First-principles data

formula, symmetry, theory, remark, result
CdTiO3 (cadmium titanate), Pmc21, r²SCAN, signs depend on the cell's orientation, second-harmonic coefficient (d33) 19.4 pm/V; second-harmonic coefficient (d32) 7.79 pm/V; second-harmonic coefficient (d31) 6.39 pm/V
kaolinite (Al2Si2O5(OH)4), -, r²SCAN, signs depend on the cell's orientation, second-harmonic coefficient (d33) 0.89 pm/V; second-harmonic coefficient (d22) -0.12 pm/V; second-harmonic coefficient (d12) 0.12 pm/V; second-harmonic coefficient (d16) -0.04 pm/V; second-harmonic coefficient (d14) 0.04 pm/V; second-harmonic coefficient (d32) -0.03 pm/V
SrLaAlO4 (strontium lanthanum aluminate), I4mm, r²SCAN, signs depend on the cell's orientation, second-harmonic coefficient (d33) 3.39 pm/V; second-harmonic coefficient (d31) -2.29 pm/V
Mg4Te3Se, R3m, r²SCAN, signs depend on the cell's orientation, second-harmonic coefficient (d33) -9.52 pm/V; second-harmonic coefficient (d22) -6.62 pm/V; second-harmonic coefficient (d31) 4.87 pm/V
GaAlO3, Pna21, r²SCAN, signs depend on the cell's orientation, second-harmonic coefficient (d33) 0.57 pm/V; second-harmonic coefficient (d32) -0.23 pm/V; second-harmonic coefficient (d31) 0.15 pm/V
La(HCO2)3 (lanthanum formate), R3m, r²SCAN, signs depend on the cell's orientation, second-harmonic coefficient (d22) 2.17 pm/V; second-harmonic coefficient (d33) -0.77 pm/V; second-harmonic coefficient (d31) -0.11 pm/V
ordered Sr0.5Ca0.5Ga2O4, Imm2, r²SCAN, signs depend on the cell's orientation, second-harmonic coefficient (d33) -1.50 pm/V; second-harmonic coefficient (d32) 0.90 pm/V; second-harmonic coefficient (d31) 0.47 pm/V
Y3AlO6, Cmc21, r²SCAN, signs depend on the cell's orientation, second-harmonic coefficient (d33) -1.13 pm/V; second-harmonic coefficient (d31) 0.73 pm/V; second-harmonic coefficient (d32) 0.40 pm/V
Ba2MgP2, Cmc21, r²SCAN, signs depend on the cell's orientation, second-harmonic coefficient (d33) 27.3 pm/V; second-harmonic coefficient (d31) -12.3 pm/V; second-harmonic coefficient (d32) -8.03 pm/V
BaNb2O6, C2221, r²SCAN, signs depend on the cell's orientation, second-harmonic coefficient (d14) 0.90 pm/V
NaLiCO3 (lithium sodium carbonate), P-62m, r²SCAN, signs depend on the cell's orientation, second-harmonic coefficient (d11) -0.49 pm/V
ordered Mg0.5Zn0.5Co2S4, F-43m, r²SCAN, signs depend on the cell's orientation, second-harmonic coefficient (d14) 16.4 pm/V
LaF3 (lanthanum fluoride), P63cm, r²SCAN, signs depend on the cell's orientation, second-harmonic coefficient (d31) -0.05 pm/V; second-harmonic coefficient (d33) 0.05 pm/V
Nd3CuSiS7, P63, r²SCAN, signs depend on the cell's orientation, second-harmonic coefficient (d33) 2.06 pm/V; second-harmonic coefficient (d31) 0.28 pm/V
MgZn2Se3, Cc, r²SCAN, signs depend on the cell's orientation, second-harmonic coefficient (d33) -16.9 pm/V; second-harmonic coefficient (d12) -11.3 pm/V; second-harmonic coefficient (d11) 11.2 pm/V; second-harmonic coefficient (d32) 8.10 pm/V; second-harmonic coefficient (d31) 7.67 pm/V; second-harmonic coefficient (d13) 0.01 pm/V
BaSrCaMgSi2O8, P3m1, r²SCAN, signs depend on the cell's orientation, second-harmonic coefficient (d22) -0.14 pm/V; second-harmonic coefficient (d31) -0.11 pm/V; second-harmonic coefficient (d33) -0.08 pm/V
BiCu2AlSe4, I-42m, r²SCAN, signs depend on the cell's orientation, second-harmonic coefficient (d14) -44.3 pm/V
V2MoO8, Cmm2, r²SCAN, signs depend on the cell's orientation, second-harmonic coefficient (d32) 21.6 pm/V; second-harmonic coefficient (d31) 21.1 pm/V; second-harmonic coefficient (d33) 3.27 pm/V
MgTi2O5 (magnesium dititanate), Cmc21, r²SCAN, signs depend on the cell's orientation, second-harmonic coefficient (d33) 4.73 pm/V; second-harmonic coefficient (d31) -0.14 pm/V; second-harmonic coefficient (d32) 0.11 pm/V
Ca2MgAs2, Cmc21, r²SCAN, signs depend on the cell's orientation, second-harmonic coefficient (d32) -10.5 pm/V; second-harmonic coefficient (d33) -5.17 pm/V; second-harmonic coefficient (d31) 4.96 pm/V
Ag2SiO3, P212121, r²SCAN, signs depend on the cell's orientation, second-harmonic coefficient (d14) 0.25 pm/V
CaLaAgF6, P3, r²SCAN, signs depend on the cell's orientation, second-harmonic coefficient (d11) -0.53 pm/V; second-harmonic coefficient (d33) -0.31 pm/V; second-harmonic coefficient (d22) 0.29 pm/V; second-harmonic coefficient (d31) 0.07 pm/V
Zn3Ti2O7, Cmc21, r²SCAN, signs depend on the cell's orientation, second-harmonic coefficient (d33) -14.2 pm/V; second-harmonic coefficient (d32) -4.84 pm/V; second-harmonic coefficient (d31) -4.75 pm/V
In4Sn3O12, P1, r²SCAN, signs depend on the cell's orientation, second-harmonic coefficient (d33) 0.36 pm/V; second-harmonic coefficient (d16) 0.31 pm/V; second-harmonic coefficient (d11) 0.30 pm/V; second-harmonic coefficient (d12) 0.20 pm/V; second-harmonic coefficient (d14) -0.17 pm/V; second-harmonic coefficient (d13) -0.13 pm/V
TaSb3O8, Pc, r²SCAN, signs depend on the cell's orientation, second-harmonic coefficient (d32) 2.64 pm/V; second-harmonic coefficient (d13) -1.62 pm/V; second-harmonic coefficient (d33) -1.17 pm/V; second-harmonic coefficient (d11) -1.06 pm/V; second-harmonic coefficient (d12) -0.73 pm/V; second-harmonic coefficient (d31) 0.18 pm/V
TbAgTe2, P-421m, r²SCAN, signs depend on the cell's orientation, second-harmonic coefficient (d14) -2.87 pm/V
hilgardite-1A (Ca2B5O9Cl·H2O), P1, r²SCAN, signs depend on the cell's orientation, second-harmonic coefficient (d32) 0.32 pm/V; second-harmonic coefficient (d12) -0.29 pm/V; second-harmonic coefficient (d14) -0.12 pm/V; second-harmonic coefficient (d23) 0.00 pm/V
Al4(P2S6)3, C2, r²SCAN, signs depend on the cell's orientation, second-harmonic coefficient (d16) -5.07 pm/V; second-harmonic coefficient (d22) 4.83 pm/V; second-harmonic coefficient (d23) -0.64 pm/V; second-harmonic coefficient (d14) -0.16 pm/V
SnHPO3 (tin(II) phosphite), Cc, r²SCAN, signs depend on the cell's orientation, second-harmonic coefficient (d11) 2.09 pm/V; second-harmonic coefficient (d33) 1.70 pm/V; second-harmonic coefficient (d13) -1.60 pm/V; second-harmonic coefficient (d32) 1.42 pm/V; second-harmonic coefficient (d31) -1.10 pm/V; second-harmonic coefficient (d12) 0.47 pm/V
ordered AlSb0.5P0.5, P-4m2, r²SCAN, signs depend on the cell's orientation, second-harmonic coefficient (d31) 30.0 pm/V
BaLaZnNbO6, P1, r²SCAN, signs depend on the cell's orientation, second-harmonic coefficient (d16) 1.32 pm/V; second-harmonic coefficient (d13) 0.31 pm/V; second-harmonic coefficient (d32) 0.15 pm/V; second-harmonic coefficient (d14) -0.05 pm/V
CdSiN2, I-42d, r²SCAN, signs depend on the cell's orientation, second-harmonic coefficient (d14) 3.91 pm/V